Simulation summary

formula & space group & case & method & remark & result \\
\hline
one Cr atom on free-standing pristine monolayer h-BN, at 4% biaxial tension & - & - & rev-vdW-DF2 on r2SCAN+rVV10 geometries & the same calculation in r2SCAN+rVV10 missed its lab check & binding energy at the global-minimum site with respect to the free atom, positive if bound 0.29 eV; energy at the penetration transition state, referenced to the free atom 4.19 eV \\
one zinc atom on an unsupported 1H-TaS2 monolayer with a pair of sulfur vacancies stacked directly above one another in the two faces & - & - & RPBE on rev-vdW-DF2 geometries & the same calculation in r2SCAN+rVV10 missed its lab check & binding energy at the global-minimum site with respect to the free atom, positive if bound 0.96 eV; energy at the penetration transition state, referenced to the free atom 0.80 eV; ΔE_min (ref. adatom on pristine sheet) -0.70 eV; energy relative to an adatom on the pristine sheet at the transition state for passing through 1.06 eV \\
one Ni atom on free-standing nanoporous graphene with a H-terminated one-ring pore (6 C atoms removed, 6 rim atoms each bonded to one H) & - & - & RPBE on r2SCAN+rVV10 geometries & the same calculation in r2SCAN+rVV10 missed its lab check & binding energy at the global-minimum site with respect to the free atom, positive if bound 1.15 eV; energy at the penetration transition state, referenced to the free atom -0.21 eV; ΔE_min (ref. adatom on pristine sheet) -0.39 eV; energy relative to an adatom on the pristine sheet at the transition state for passing through 0.54 eV \\
lone iron adatom on suspended monolayer 1H-MoS2 with one Mo and three of its coordinating S atoms missing, cut from the upper surface & - & - & rev-vdW-DF2 on r2SCAN+rVV10 geometries & the same calculation in r2SCAN+rVV10 missed its lab check & binding energy at the global-minimum site with respect to the free atom, positive if bound 5.57 eV; ΔE_min (ref. adatom on pristine sheet) -3.29 eV \\
one In atom on free-standing monolayer h-BN with a 21.8° tilt boundary of pentagons and heptagons, with N-N bonds & - & - & RPBE on r2SCAN+rVV10 geometries & the same calculation in r2SCAN+rVV10 missed its lab check & binding energy at the global-minimum site with respect to the free atom, positive if bound 0.30 eV; energy at the penetration transition state, referenced to the free atom 4.16 eV; ΔE_min (ref. adatom on pristine sheet) -0.40 eV; energy relative to an adatom on the pristine sheet at the transition state for passing through 4.05 eV \\
one Au atom on defect-free freestanding single-layer 1T-PtS2 & - & - & RPBE on r2SCAN+rVV10 geometries & the same calculation in r2SCAN+rVV10 missed its lab check & binding energy at the global-minimum site with respect to the free atom, positive if bound 0.51 eV; energy at the penetration transition state, referenced to the free atom 1.94 eV \\
single Na adatom on free-standing monolayer h-BN containing a B monovacancy with its 3 edge atoms substituted by O & - & - & HSE06+rVV10 on r2SCAN+rVV10 geometries & the same calculation in r2SCAN+rVV10 missed its lab check & binding energy at the global-minimum site with respect to the free atom, positive if bound 0.41 eV; energy at the penetration transition state, referenced to the free atom 3.03 eV; ΔE_min (ref. adatom on pristine sheet) -0.27 eV; energy relative to an adatom on the pristine sheet at the transition state for passing through 3.17 eV \\
single Pd atom on free-standing graphene with an N-doped divacancy (4 rim C atoms replaced by N) & - & - & r2SCAN+rVV10 & this method missed its lab check & binding energy at the global-minimum site with respect to the free atom, positive if bound 6.36 eV; energy of the Pd atom at its global minimum site, bulk Pd as reference -1.92 eV; ΔE_min (ref. adatom on pristine sheet) -4.84 eV \\
single Mn atom on Te-deficient freestanding monolayer 1H-MoTe2, one Te atom removed from the top surface & - & - & rev-vdW-DF2 on r2SCAN+rVV10 geometries & the same calculation in r2SCAN+rVV10 missed its lab check & binding energy at the global-minimum site with respect to the free atom, positive if bound 3.61 eV; ΔE_min (ref. adatom on pristine sheet) -3.04 eV \\
Ag & Fm-3m & Cu-In pair (Cu on Ag's site and In on Ag's site), 108-site supercell, 5.02 Å apart, on lattice sites 5.03 Å apart, sharing 2 host neighbours & RPBE on rescaled r2SCAN geometries & the same calculation in r2SCAN missed its lab check on indium's pairs in Cu and Ag & Eb (positive if bound) 0.002 eV \\
Y (single atom) / free-standing pristine 1L InSe & - & - & r2SCAN+rVV10 & this method missed its lab check; may not be converged; a lower state that displaces an atom of the sheet isn't counted & binding energy at the global-minimum site with respect to the free atom, positive if bound 4.00 eV; energy of the Y atom at its global minimum site, bulk Y as reference 0.34 eV \\
Ni adatom on freestanding pristine 1H-WSe2 monolayer, biaxially stretched by 2% & - & - & rev-vdW-DF2 on r2SCAN+rVV10 geometries & the same calculation in r2SCAN+rVV10 missed its lab check & binding energy at the global-minimum site with respect to the free atom, positive if bound 3.02 eV; energy at the penetration transition state, referenced to the free atom -1.98 eV \\